Simulation summary

According to HSE06, the (010) surface plane of NiSr2Ge2 (C2/m, #12) (film 4.3 angstroms in thickness) has a calculated E_gap of 0.00 eV.

According to PET-OMat-S (machine-learned potential), the (101) surface plane of triuranium silicide (U3Si) (I4/mcm, #140) (film 7.3 angstroms in thickness) has a surface energy of 1.60 J/m2.

At the PET-OMAD-S (machine-learned potential) level, Sc substituting for Zr (13-fold site) in Co2Zr3Si4 (C2/m) (1 in 9) shows a ΔE_sub of 0.04 eV.

At the PET-MAD-S 1.6 (machine-learned potential) level, AuRh2Y4 (R-3m, #166) shows a bulk modulus B_0 of 76 GPa.

According to r2SCAN+D3(BJ), a freestanding sheet of AsSe2 (C2, #5) (number of layers: 1) has a cleavage energy E_cl of 0.30 J/m2.

At the PET-MAD-S 1.6+D3(BJ) (machine-learned potential) level, Bi4Sb2Se9 (C2/m, #12) shows an atomic volume of 28.7 Å³/atom.

At the r2SCAN level, the (110) surface plane of CuAuSi (F-43m, #216) (film 6.1 angstroms in thickness) shows an E_vac − E_F of 4.70 eV.

According to HSEsol, the (010) surface plane of GaNi4Ta (C2/m, #12) (film 7.8 angstroms in thickness) has an E_vac − E_F of 4.69 eV.

According to PBEsol, a N atom occupying a S lattice site (site 4 of 4) in RbSbS2 (P-1, #2) (on 1 of 16 sublattice sites) has a net magnetic moment of the simulation cell (spin only) of 1 Bohr magnetons and a maximum spin magnetic moment on a single atom of 0.270 Bohr magnetons.

At the HLE17 level, a (101) surface slab of cadmium monoxide (CdO) (ca. 10 Å thick, outermost cadmium exchanged for zinc) shows an ionization potential of 7.09 eV.

According to r2SCAN+SOC, an In atom occupying a Ge lattice site in AlTa6Ge (Pm-3, #200) (on 1 of 4 sublattice sites) has a ΔE_sub of 0.99 eV.

At the PBEsol level, a neutral Se vacancy in TiAg2MgSe4 (I-4, #82) (vs. pure elements, 32 atoms/cell) shows a formation energy E_f of 2.63 eV.